Within vdW-DF2, a Pb-on-Si substitution in thortveitite-type Sc2Si2O7 (1/6 substitution) is found to have a substitutional energy of 7.16 eV. Within AM05, Ge6SiC in P1 is found to have a density of electronic states g(E) within roughly 0.4 eV on either side of the Fermi level of 0.108 states/eV per atom. Within HSE06, a (100) film of AgCu7 (about 7 Å thick, with Rh for the outermost Ag) is found to have a density of electronic states g(E) within roughly 0.2 eV on either side of the Fermi level of 0.237 states/eV per atom. NiB in Cmcm was studied in vdW-DF-cx+U, where its density of electronic states g(E) within roughly 0.4 eV on either side of the Fermi level equals 0.262 states/eV per atom. Within r2SCAN, CaRhSi (calcium rhodium silicide) in P4/nmm is found to have a density of electronic states g(E) within roughly 0.2 eV on either side of the Fermi level of 0.451 states/eV per atom. The (110) facet of δ-LiAlO2 (8.2-Å-thick slab) was studied in HSE06, where its surface formation energy equals 2.06 J/m². Se substituting for Al in NiAs-type AlP in P63/mmc (1 in 18) was studied in r²SCAN+D4, where its density of electronic states g(E) within roughly 0.4 eV on either side of the Fermi level equals 0.087 states/eV per atom. Neutral interstitial C in Si6C5Ge in C222 (relative to the pure elements, supercell of 72 atoms) was studied in PBEsol (remark: doubtful: the cell isn't fully relaxed), where its formation enthalpy equals 3.75 eV.